According to a collision-limit estimate on ωB97M-V//PBE0-D3(BJ), the gas-phase reaction Hf(SiH3)(NMe2)3 → Hf(NMe2)3 + SiH3 (remark: not checked against measurements) has a log10 of an upper bound on the high-pressure rate constant in s⁻¹ (200 °C) of -15.3, a log10 of an upper bound on the high-pressure rate constant in s⁻¹ (300 °C) of -9.4 and a log10 of an upper bound on the high-pressure rate constant in s⁻¹ (400 °C) of -5.3.
According to a collision-limit estimate on CCSD(T)//PBE0-D3(BJ), the gas-phase reaction AlCl3(C2H4) → AlCl3 + C2H4 (remark: not checked against measurements) has a log10 of an upper bound on the high-pressure rate constant in s⁻¹ (200 °C) of 11.5, a log10 of an upper bound on the high-pressure rate constant in s⁻¹ (300 °C) of 12.4 and a log10 of an upper bound on the high-pressure rate constant in s⁻¹ (400 °C) of 13.0.